At the TASK level, Cd₅S₃Te₂ [Imm2] (biaxial ε∥ = +1.5%, (010) plane) shows a theoretical Eg^dir of 1.603 eV.
According to RS-DDH, ZnNa₂Br₂I₂ [P1] has a theoretical Eg^dir of 5.777 eV.
At the GW (G₀W₀@r2SCAN) level, C8H26Al2N4 [P-1] (at 6 GPa) shows a theoretical Eg^dir of 6.323 eV.
According to r2SCAN+rVV10, C₄H₇N₃Se₂ [P2₁/c] (remark: doubtful: the cells may differ in a second way, such as a distortion that only some of them made, so their differences needn't come from the stated change) has a theoretical Eg^dir of 1.028 eV.
At the revM06 level, Al₃BNP₃ [Cm] (biaxial ε∥ = -2%, (010) plane) shows a theoretical Eg^dir of 2.644 eV and a median optical excitation energy of 7.366 eV.
According to HSE06, ZrBi₂BaO₆ [R3] has a theoretical Eg^dir of 4.227 eV.
At the HSE06+D3(BJ) level, LiH4PCO3 [P21/c] (-2.4% uniaxial strain along [010]) shows a theoretical Eg^dir of 7.946 eV, a mh* (harmonic average over directions) of 4.280 mₑ, an E_strain of 0.689 meV per atom and a uniaxial stress σ (positive in tension) of -0.958 GPa.
According to PBE0, PbCaLi₂Cl₆ [R3] has a theoretical Eg^dir of 5.955 eV.
At the HSEsol level, Sr2LuAsO6 [C2/m] (on the lattice of Sr2LuSbO6) shows a theoretical Eg^dir of 4.357 eV.
At the HSE06+D3 level, C₂Cl₄N₃P [Cmcm] (biaxial ε∥ = -1.5%, (010) plane) shows a theoretical Eg^dir of 4.961 eV, an E_strain of 0.641 meV per atom and an average in-plane stress (tensile positive) of -0.241 GPa.
At the HISS level, GaSc₃Ba₂O₈ [P3] (lattice parameters set to Ba₂Al₃GaO₈ values) shows a theoretical Eg^dir of 5.938 eV.
At the HSE06@PBE level, W₄Se₅Te₃ [Cm] (under uniaxial strain of +3.6% in the [010] direction, other dimensions fixed) shows a theoretical Eg^dir of 1.345 eV.